| crystal | symmetry | method | optical dielectric constant | phonon contribution to the static permittivity | refractive index | n_max − n_min | normal-incidence reflectivity from ε∞ | high-frequency polarizability α∞ [Å³ per formula unit] |
|---|---|---|---|---|---|---|---|---|
| V2O3F | Cmcm | r2SCAN+U and HSE06 | 5.03 | 7.08 | 2.24 | 0.132 | 0.147 | 8.88 |